First-principles data

first-order saddle point on the gas-phase ligand-exchange pathway from SiH₂I₂ + Al(CH₃)₃ to SiHI₂CH₃ + AlH(CH₃)₂, singlet path
functional: ωB97X-D3(BJ)
Al-H distance (forming bond): 1.73 Å
Al-H Mayer bond order (forming bond): 0.35

gaseous AlH3
functional: PBE0-D3(BJ)
Al-H distance (centre to ligand): 1.584 Å
intrinsic atomic orbital charge on the central Al: 0.70 e
Bader charge on the central Al: 2.22 e

gaseous AlH2(NEtMe), name: (ethylmethylamido)dihydridoaluminium
functional: ωB97X-D3(BJ)
Al-H distance (center to ligand): 1.585 Å
Al-N distance: 1.770 Å
H-Al-H angle: 124 degrees
H-Al-N angle: 118 degrees

gaseous AlH(OH2)⁺, doublet, cation of: aquahydridoaluminium
functional: ωB97X-D3(BJ)
Al-H distance (center to ligand): 1.577 Å
Al-O distance: 1.919 Å
H-Al-O angle: 101 degrees

AlH(CH₃)₂ + HCl → Al(CH₃)₂Cl + H₂ (gas-phase protonolysis)
functional: ωB97X-D3(BJ)
Al-H distance (reacting bond in the first reactant): 1.59 Å
Al-H Mayer bond order (reacting bond in the first reactant): 0.94
Hirshfeld charge on the Al in the first reactant: 0.55 e
H-Cl distance (reacting bond in the second reactant): 1.28 Å
H-Cl Mayer bond order (reacting bond in the second reactant): 0.99

gaseous AlH2(SH), name: dihydrido(sulfanyl)aluminium
functional: ωB97X-D3(BJ)
Al-H distance (center to ligand): 1.577 Å
Al-S distance: 2.175 Å
H-Al-H angle: 124 degrees
smallest H-Al-S angle: 117 degrees
largest H-Al-S angle: 119 degrees

gaseous AlHBr⁻, singlet, anion of: bromohydridoaluminium
functional: ωB97X-D3(BJ)
Al-H distance: 1.685 Å
Al-Br distance: 2.483 Å
Br-Al-H angle: 94 degrees

gas-phase ligand exchange NbH3Cp2 + Al(CH3)3 → NbH2(CH3)Cp2 + AlH(CH3)2
functional: ωB97X-D3(BJ)
Al-H distance (new bond in the second product): 1.59 Å
Al-H Mayer bond order (new bond in the second product): 0.94
Hirshfeld charge on the Al in the second product: 0.55 e

metathesis reaction Al(CH₃)₂Cl + AlH₃ → AlH(CH₃)Cl + AlH₂(CH₃) in the gas phase
functional: ωB97X-D3(BJ)
Al-H distance (new bond in the first product): 1.58 Å
Al-H Mayer bond order (new bond in the first product): 0.95
Hirshfeld charge on the Al in the first product: 0.55 e
Al-C distance (new bond in the second product): 1.95 Å
Al-C Mayer bond order (new bond in the second product): 1.07
Hirshfeld charge on the Al in the second product: 0.52 e

gaseous AlH2(vinyl)⁻, doublet, anion of: dihydrido(vinyl)aluminium
functional: ωB97X-D3(BJ)
Al-H distance (center to ligand): 1.633 Å
Al-C distance (center to ligand): 1.998 Å
smallest C-Al-H angle: 111 degrees
largest C-Al-H angle: 112 degrees
H-Al-H angle: 113 degrees

gaseous AlH2I⁺, doublet, cation of: dihydridoiodoaluminium
functional: ωB97X-D3(BJ)
Al-H distance (center to ligand): 1.554 Å
Al-I distance: 2.630 Å
H-Al-H angle: 148 degrees
H-Al-I angle: 106 degrees

gaseous AlH(NH3)⁺, doublet, cation of: amminehydridoaluminium
functional: ωB97X-D3(BJ)
Al-H distance (center to ligand): 1.578 Å
Al-N distance: 2.026 Å
H-Al-N angle: 104 degrees